Computed values

| formula | symmetry | system | method | work function [eV] |
|---|---|---|---|---|
| Ti4CO | I41md | (110) surface, 4.9 Å film | r²SCAN+D3(BJ) | 3.33 |